Calculated properties

According to r2SCANh, W6OsHfSr24N32 (P1, No. 1) has a computed band gap of 1.2 eV.

According to HSE06, GaZnLiSi3S3 (P2/m, No. 10) has a computed band gap of 1.1 eV.

According to HSE06, CsNbTeO6 (P312) has a computed band gap of 3.5 eV.

At the HSE06 level, BC35N2 (Cm, No. 8) shows a computed band gap of 0.0 eV.

At the r²SCAN level, Pb4HfTi3O12 (I4mm) shows a computed band gap of 2.4 eV.

According to HSE06, Bi3AsO6 (P-1, No. 2) has a computed band gap of 3.5 eV.

According to r2SCAN+U, GaFeCdSrO5 (P212121, No. 19) has a computed band gap of 1.9 eV.

At the r²SCAN level, Ta2Hf5KN8 (P-6m2, No. 187) shows a computed band gap of 0.0 eV.

At the r²SCAN level, LaAg16Ga8Al7Se32 (P-4) shows a computed band gap of 1.3 eV.

At the HSE06 level, Ba3FeN3 (P63/m) shows a computed band gap of 0.3 eV.

According to GW (G0W0 from r2SCAN), Li6Be2O5 (P-1) has a computed band gap of 8.4 eV.

According to an optimally tuned hybrid with spin-orbit coupling, AgNa2Sb (Cmcm, No. 63) has a computed band gap of 1.2 eV.

According to r²SCAN, Ba2SF2 (P-3m1, No. 164) has a computed band gap of 3.7 eV.

At the evGW0 level, ZnH4As2O8 (I-42d, No. 122) shows a computed band gap of 7.7 eV.

At the HSE06 level, GeTa2O6 (Cc) shows a computed band gap of 3.3 eV.

According to DD-r2SCANH with spin-orbit coupling, 2H-MoS2 (P63/mmc) has a computed band gap of 1.4 eV.

At the HSE06 level, orthorhombic calcium zirconate (Pnma, No. 62) shows a computed band gap of 5.6 eV.

At the HSE06 level, TaGdCe2Rb8S12 (C2, No. 5) shows a computed band gap of 2.0 eV.

At the r²SCAN level, HfPd5Mg6Br36 (C2, No. 5) shows a computed band gap of 1.3 eV.

According to r2SCANh, Ti7AcRb32O31F (P1, No. 1) has a computed band gap of 3.5 eV.

According to HSE06, Mo8GdCa7Sr8Ba8O47N (P1, No. 1) has a computed band gap of 3.2 eV.

According to HSE06, HgAg2SiSe3S (Cm, No. 8) has a computed band gap of 1.2 eV.

According to G0W0 with spin-orbit coupling, Ga3ZnON3 (P1, No. 1) has a computed band gap of 2.9 eV.

According to HSE06, thortveitite-type calcium pyroarsenate (C2/m, No. 12) has a computed band gap of 5.7 eV.

At the HSE06+D3 level, Rb2LiAlAs2 (Cmce) shows a computed band gap of 2.3 eV.

According to r²SCAN, CuNiCsAs2 (P4/nmm, No. 129) has a computed band gap of 0.0 eV.

According to r²SCAN, Pd7Mn6Ge5 (Imm2, No. 44) has a computed band gap of 0.0 eV.

At the HSE06 level, NbScPr2O7 (Imma, No. 74) (remark: 4f levels left out) shows a computed band gap of 4.2 eV.

According to r2SCANh, Cu14B14PoSe13S14 (P1, No. 1) has a computed band gap of 2.1 eV.

At the HSE06 level, Zn3GeTe5 (P1) shows a computed band gap of 1.4 eV.

At the HSE06 level, lithium hexafluoroantimonate (R-3, No. 148) shows a computed band gap of 7.8 eV.

According to HSE06, Ni5Zn3Mg7O15 (I4mm, No. 107) has a computed band gap of 3.9 eV.